crystal  symmetry  system  theory  remark  EA [eV]  measured
GaScN₂  R3m  (112̄0) face, film 5.0 angstroms in thickness  LDA  -  3.20  -
HfTiS₄  Cmmm  (010) face, film 16.8 angstroms in thickness  HSE06  -  5.69  -
LiMgN  -  (101)-oriented slab, thickness ≈ 12 Å  PBEsol  -  1.99  -
ZrTiO₄  P2₁/m  (010) face, film 3.6 angstroms in thickness  PBEsol  -  4.21  -
AlN  -  sheet  TPSS  -  2.21  -
W₂MoS₆  Cm  isolated sheet, number of layers: 2  rev-vdW-DF2  doubtful  4.14  -
Ga₂TeSe  R3m  isolated sheet, 1-layer slab  PBE+D3(BJ)  doubtful  3.81  -
GaAlAs₂  Pmn2₁  (100) face, film 10.1 angstroms in thickness  LDA  -  4.56  -
HfO₂  P3̄m1  isolated sheet, number of layers: 2  LDA  -  3.49  HfO2 (phase not stated): electron affinity 2.7 eV
Si-I  -  (111) face, film thickness: 15.7 Å, termination: H  r2SCAN  -  3.80  -
Pb₂TeS  P4/mmm  (110) face, film 9.4 angstroms in thickness  r2SCAN  -  3.92  -
wurtzite GaSb  P6₃mc  (101̄0) face, film 7.5 angstroms in thickness  PBEsol+D3(BJ)  -  3.91  GaSb (F-43m): electron affinity 4.06 eV (approximate value)